Simulation summary

| formula | symmetry | method | result | experiment |
|---|---|---|---|---|
| SrIr2Ge2 | I4/mmm | DFT-PBEsol | resistivity ρ at 300 K 18 μΩ cm | - |
| Al2Pb5Te8 | P-3m1 | r²SCAN+rVV10 | formation energy -0.4 eV atom⁻¹ | - |
| NiYSi2 | Cmcm | DFT-r2SCAN | width of the photon-energy interval showing hyperbolic behaviour 0.00 eV; C* value in CIELAB colour space 3; CIELAB lightness 75; CIELAB red–green component 0.00; b* 3; minimum principal-axis plasma energy ħω_p,min 3.95 eV | - |
| CsSnF3 | R3m | DFT-HSE06 | theoretical E_g 4.0 eV | - |
| TlF | Fm-3m | rev-vdW-DF2 | calculated density 8.44 g/cm^3; formation energy with respect to competing phases 31 meV atom⁻¹ | TlF (Pbcm): density 8.36 g/cm³ (293 K) |
| Pb2Sn2S3I2 | P-3m1 | r²SCAN+rVV10 | calculated density 6.16 g/cm^3; formation energy with respect to competing phases 71 meV atom⁻¹; energy of cohesion 3.37 eV atom⁻¹ | - |
| Ti2HfO | Cmmm | DFT-PBEsol | isochoric thermal pressure coefficient γ_V at 300 K calculated with PBEsol 3.71 MPa/K | - |
| cubic Na3SbSe4 | - | r²SCAN+rVV10 | smallest principal value of the conduction-band effective mass tensor 0.59 m_e; electron effective mass in the heaviest direction 0.59 m_e; conduction-band density of states effective mass 0.56 m_e; vertical energy gap from the conduction band edge to the next band up 2.17 eV; minimum CB to CB+1 separation ΔE_min around the CBM 2.06 eV; minimum eigenvalue of the hole effective-mass tensor 1.22 m_e | - |
| Cd7NiLu | Cmcm | a learned potential, quasi-harmonic to first order, on a structure that the potential relaxed and DFT didn't | orientationally averaged coefficient of linear thermal expansion α at 300 K from a machine-learned interatomic potential 21.7 ×10⁻⁶ K⁻¹; Grüneisen parameter γ at 300 K (MLIP) 2.27; α_V K_T (300 K, ML potential) 4.61 MPa/K; α_a(300 K) from a machine-learned interatomic potential 14.0 ×10⁻⁶ K⁻¹; b-axis CTE at 300 K (ML potential) 27.2 ×10⁻⁶ K⁻¹; thermal expansion coefficient along the c axis at 300 K from a machine-learned potential 24.1 ×10⁻⁶ K⁻¹ | - |
| Rb2P3 | Fddd | DFT-r2SCAN | calculated density 2.71 g/cm^3; formation energy with respect to competing phases -49 meV atom⁻¹; energy of cohesion 2.90 eV atom⁻¹ | - |
| Tl3SeCl | Pnma | r²SCAN+rVV10 | calculated density 7.88 g/cm^3; energy of cohesion 2.87 eV atom⁻¹; electronic DOS g(E_F) 0.006 per eV per atom | - |
| Ti3K2O7 | P21/m | DFT-HSE06 | theoretical E_g 4.8 eV | - |
| ZnBaSi2O6 | C2/c | DFT-r2SCAN | cell volume per atom 12 Å³/atom | - |
| chalcopyrite AlAgS2 | - | r²SCAN with independent particles and HSE06's gap, at long wavelengths | IPA birefringence Δn(0) in the static limit 0.058; static refractive index in the independent-particle approximation 2.27 | refractive index 2.3 (chalcopyrite) |
| Hg6B4O9 | R3 | r²SCAN with independent particles and HSE06's gap | independent-particle electronic dielectric constant 4.26; Abbe's number 15.3; polarization-dependent absorption edge shift 0.00 eV; absorption coefficient at 589 nm 0.00 per μm | - |
| CaCuI3 | C2/m | r²SCAN+rVV10 | calculated density 4.63 g/cm^3; formation energy with respect to competing phases 61 meV atom⁻¹; energy of cohesion 3.27 eV atom⁻¹ | - |
| Sb2SiS3F4 | R3 | r²SCAN+rVV10 | calculated density 3.48 g/cm^3; energy of cohesion 4.09 eV atom⁻¹ | - |
| CuRbS | Cmcm | r²SCAN+rVV10 | formation energy -0.8 eV atom⁻¹ | - |
| InCsBr4 | Pnma | r²SCAN+rVV10 | theoretical E_g 3.5 eV | - |
| Ir2ThSi2 | I4/mmm | PBEsol, at 300 K with vibrations | vibrationally corrected PBEsol equilibrium volume at 300 K 16.96 Å³/atom | - |
| ZrMgAc2O6 | P21/c | DFT-r2SCAN | formation energy -3.6 eV atom⁻¹ | - |
| Bi3Ba4 | I-43d | PBEsol, quasi-harmonic to first order | average linear thermal expansion coefficient at 300 K (PBEsol) 18.3 ×10⁻⁶ K⁻¹; average Grüneisen parameter at 300 K (PBEsol) 1.47; α_V B_T (300 K, PBEsol) 1.49 MPa/K | - |
| Li2OHF | I4mm | r²SCAN+rVV10 | conduction-band density of states effective mass 0.77 m_e; smallest principal value of the conduction-band effective mass tensor 0.78 m_e; electron effective mass in the heaviest direction 0.79 m_e; vertical energy gap from the conduction band edge to the next band up 4.66 eV; density of states effective mass of holes m_dh 14.87 m_e; minimum eigenvalue of the hole effective-mass tensor 10.31 m_e | - |
| pyrite FeS2 | - | r²SCAN+rVV10 | theoretical E_g 0.9 eV | - |
| Ag2BaGeS4 | I-42m | DFT-r2SCAN | electron band mass 0.24 m_e | - |
| KCsO | F-43m | r²SCAN+rVV10 | formation energy -1.1 eV atom⁻¹ | - |
| Re3Na2O9 | P-3m1 | DFT-r2SCAN | square root of the Fermi-surface average of v_F² 7.56 10⁵ m/s | - |
| Rh2S3 | Pbcn | Boltzmann equation in r²SCAN | lattice thermal conductivity (κ_xx + κ_yy + κ_zz)/3 at 300 K (r2SCAN, BTE) 21.26 W/m-K | - |
| MoAlScO6 | P321 | a learned potential, on a structure that the potential relaxed and DFT didn't | equilibrium volume V_0 from ML force field relaxation only (no DFT relaxation) 10.43 Å³/atom; energy of formation ΔE_f from a machine-learned interatomic potential at the geometry optimized with that potential rather than DFT -2.893 eV atom⁻¹; MLIP energy above competing phases (MLIP-relaxed structure, no DFT relaxation) 76 meV atom⁻¹ | - |
| HoH | P42/mmc | DFT-r2SCAN | frequency of the highest optical mode at q = 0 neglecting LO–TO splitting 1179 cm⁻¹; lowest optical phonon frequency 105 cm⁻¹; local-mode frequency of hydrogen with the rest of the lattice clamped 1051 cm⁻¹ | - |
| Ir2Ba | P6/mmm | r²SCAN+rVV10 | net spin moment 0.0 μB per atom | - |
| NbI5Cl6 | P-1 | r²SCAN+rVV10 | cell volume per atom 35 Å³/atom | - |